Simulation summary

Formula	Symmetry	System	Theory	Result
CuAl2-type Ta2Ni(312) surface	I4/mcm, tetragonal	no spin	r2SCAN	electron work function 4.25 eV
SiSe	Cmc21	-	diffusion Monte Carlo on cohesion (with LDA's fixed nodes, against r2SCAN)	DMC correction to E_coh 0.06 eV atom⁻¹
LiScSe2	Fd-3m, cubic	-	r2SCAN+rVV10	cell volume per atom 20.3 Å³/atom
Ti4VGe3	P-31m, trigonal	-	r2SCAN	mass per unit volume 6.15 g cm⁻³; formation energy ΔE_cp relative to the most competing phases 0 meV/atom; cohesive energy of the solid 5.10 eV atom⁻¹; electronic density of states at the Fermi level N(E_F) 0.56 per eV per atom